Calculated properties

| crystal | space group | method | average distance from the Pd site to its 12 nearest neighbors [Å] |
|---|---|---|---|
| Fe2CoPd8 | C2/m, No. 12 | DFT (PBEsol) | 2.705 |